| Formula | Symmetry | Method | Volume [Å³/atom] |
|---|---|---|---|
| ordered Hg0.5Zn0.5F2 | Cmc21, orthorhombic | r²SCAN | 13.4 |